BaB2GeO6 (R-3), -0.75% uniaxial deformation along [0001] | r2SCAN meta-GGA | static relative permittivity: 9.7
Mg5ZnS2Se2Te2 (P1) | DFT (PBEsol) | electron band mass: 0.19 m₀